Calculated properties

trigonal SSeTi [#164] | DFT (PBEsol) | electronic density of states near the Fermi level (within about 0.4 eV) 0.291 states/eV per atom
hexagonal SSe₂Zn₃ [#186], neutral Zn-site vacancy (VZn) (next to 3 S and 1 Se), supercell of 36 atoms | PBE+D3(BJ) | computed maximum bandgap in the neighbourhood of the Fermi energy 1.367 eV | computed occupied-unoccupied gap 0.000 eV